According to harmonic transition-state theory on optB88-vdW//rev-vdW-DF2, the reaction Ir(CH2CHCHCH2)(Cp)* → Ir(cyclo[CCHCHCHCH])(CH2CHCHCH2)* + H* on Ir(111) precovered with 5.6 CO per nm² (surface cell area 1.61 nm²) (remark: the same calculation in rev-vdW-DF2 missed its lab check on clean surfaces' barriers; the barrier may be too low, as DFT didn't follow the whole path; may be too fast, as any rise to the separated fragments isn't counted) has a log10 kf(200 °C) in s⁻¹ of 10.4, a log10 kf(300 °C) in s⁻¹ of 10.8 and a log10 kf(400 °C) in s⁻¹ of 11.1.
At the harmonic transition-state theory on optB88-vdW//rev-vdW-DF2 level, the reaction Ru(dmpd)2* → Ru(dmpd)* + dmpd* on Ru(0001) (dmpd: 2,4-dimethylpentadienyl) (remark: the same calculation in rev-vdW-DF2 missed its lab check on barriers; the path may rise further; only an estimate, as no saddle converged) shows a log10 kf(200 °C) in s⁻¹ of 9.7, a log10 kf(300 °C) in s⁻¹ of 10.1, a log10 kf(400 °C) in s⁻¹ of 10.4, a log10 of the reverse rate coefficient in s⁻¹ per surface site at 300 °C, for unit coverages of the reacting species of -14.3 and a base-10 logarithm of the reactive sticking coefficient at 300 °C of 0.0.
According to harmonic transition-state theory on optB88-vdW//rev-vdW-DF2, the reaction Rh(MeCp)(chd)* + H* → Rh(chd)* + MeCpH* on Rh(211) (MeCpH: 1-methylcyclopentadiene, chd: 1,3-cyclohexadiene) (remark: the same calculation in rev-vdW-DF2 missed its lab check on barriers; an adsorbate's ring lies on the surface, and has nearly left its metal; the saddle is only one stage's, and another may be higher; a lower path, on which other bonds change too, may exist; DFT didn't follow the whole path) has a base-10 logarithm of the per-site forward rate constant in s⁻¹ at 200 °C and unit coverages of 1.5, a base-10 logarithm of the per-site forward rate constant in s⁻¹ at 300 °C and unit coverages of 3.5 and a base-10 logarithm of the per-site forward rate constant in s⁻¹ at 400 °C and unit coverages of 4.9.